| crystal | space group | case | experimental value | theory | result |
|---|---|---|---|---|---|
| monoclinic Y$_{2}$TaNbO$_{8}$ | C2 | (100) in-plane biaxial strain of -2.25% | - | PBEsol | strain energy per atom 13.21 meV atom⁻¹; average in-plane stress (tensile positive) -7.784 GPa |
| monoclinic ScGa$_{2}$AlO$_{6}$ | Cm | under an applied pressure of 5 GPa | - | SevenNet-0+D3(BJ) (machine-learned potential) | cell volume per atom 10.1 Å³/atom |
| rhombohedral Co$_{3}$NiAl$_{4}$ | R3 | - | - | PET-OMat-S (machine-learned potential) | cell volume per atom 12.2 Å³/atom |
| monoclinic GaAl$_{2}$N$_{3}$ | Cm | (001) in-plane biaxial strain of +2.4% | - | PBE | cell volume per atom 11.4 Å³/atom |
| orthorhombic niobium pentoxide (Nb$_{2}$O$_{5}$) | Cmmm | +2.4% uniaxial deformation along [100], cell otherwise fixed | unstrained Nb2O5 (phase not stated): band gap = 3.4 eV (approximate) | HSE06@PBE | calculated band gap 3.33 eV |
| Sb2O2ClBr | - | sheet, +2.4% uniaxial strain in its plane, at right angles to a shortest lattice vector | - | PBEsol | ionization potential (IP) 6.69 eV |
| hexagonal WCoGe | P$\bar{6}$2m | lattice fixed to that of WPdGe | - | PBE | average distance from each atom to its closest neighbor 2.533 Å; mean Co-site bond distance (CN = 12) 2.785 Å |
| PbHgS2 | R-3m | - | - | PBEsol | cell volume per atom 22.9 Å³/atom |